Computed values

rev-vdW-DF2 gives N adatom on the Ir(111) surface with an initial NH areal density of 5.8 nm⁻² (slab cell with a surface area of 1.03 nm²) a shortest adsorbate-to-substrate N–Ir bond distance of 1.95 Å.